Simulation summary

[r2SCAN meta-GGA] wurtzite AlN (P63mc), Sc on Al's site next to interstitial H, net spin 1 μB at charge 0 and 0 μB at charge -1 (remark: one charge is never the lowest (negative U); this method missed its lab check): acceptor level (0/1-) above E_v = 1.57 eV, acceptor level (0/1-) below E_c = 3.34 eV
[HSE06 on r2SCAN+rVV10 geometries] polar orthorhombic (Pca21) HfO₂ with La on 12.5% of the cation sites and compensating vacancies on 3.12% of the O sites, (001) film at 0% biaxial strain, one quasi-random Hf28La4O62 cell, uniform polarization reversal with oxygen crossing the cation planes, through Pbcm (remark: not checked against measurements; includes an atom's hop to another site): barrier height for polarization switching = 201.2 meV per formula unit
[r2SCAN-D4/SMD//B3LYP-D4] Y-O bond cleavage of the Y silicate cluster model Y(OH)₂(H₂O)-OSi(OH)₃ by acid hydrolysis with H₃O⁺ in water, 3 further explicit waters, etchant at 1 mol/L, hydrolysis (remark: this method missed its lab check; includes the metal's uptake of water; the metal may hold too few waters; forms with a further bridge, which can be much lower, were left out): reactant-complex free energy at 25 °C, referenced to the free reactants = -98.8 kJ/mol, Gibbs free energy of the product complex relative to the separated reactants at 25 °C = -84.9 kJ/mol
[rev-vdW-DF2//r2SCAN+rVV10] LiF (100), ligand transfer F* + SiCl(CH3)3 → Cl* + SiF(CH3)3, which hands Cl to a top Li atom (originally bonded to 5 F), 1.18 nm² cell (remark: not checked against measurements; the product has a lower form): overall reaction energy, separated reactants to separated products = 1.46 eV, ΔE_des of the gaseous product = 0.95 eV
[r2SCAN+rVV10 with HSE06 band edges] 2H-molybdenum diselenide, carbon dopant on a molybdenum site, in the growth that favours it most, with chemical potentials relative to the elements of 0 eV for C and -2.27 eV for Mo (remark: the defect may not keep this charge in a larger cell; an unsure finite-size correction; not checked against measurements): formation energy E_f of the defect with charge -4 for a Fermi level at the top of the valence band = 10.57 eV
[rev-vdW-DF2] adsorbate-free Ag(111) surface, ordered monolayer of the amine C18H39N (R-NH2 → RNH2*, R = octadecyl), 3.97 molecules per nm², 2 per cell (remark: not checked against measurements): bare-substrate work function = 4.80 eV
[B3LYP-D4/C-PCM] second intermediate state on the reaction path for Al–P bond rupture by HF in water-solvated Al(OH)₂(H₂O)-PH₂ (cluster model for AlP), 3 further explicit waters, etchant at 1 mol/L, a path on which the metal first binds the new group; at this point: with the bond whole and a new group other than water on the metal: Al–P_LG distance (LG: leaving group) = 2.776 Å, length of the new Al-F bond = 1.732 Å, entering group–reaction centre–leaving group bond angle = 83 deg
[r2SCAN+rVV10] (101)-oriented alpha-cristobalite SiO₂ with 4.9 Q3 Si-OH surface sites per nm², gain peak (mostly the O-H stretch of hydrogen-bonded OH bonded to Si; the higher in wavenumber of 2 such) in the infrared difference spectrum (after less before, reacting groups only, field normal to the surface, 20 cm-1 line width) of the step O-SiMe3* + SiH2(NEt2)2 → O-SiH2(NEt2)* + SiMe3(NEt2) (earlier: SiMe3(NMe2) binds at O-H and loses NMe2 as HNMe2), 1.6 nm² cell (remark: such values missed their lab check in r2SCAN+rVV10; the product may have lower forms): harmonic vibrational frequency = 3560 cm^-1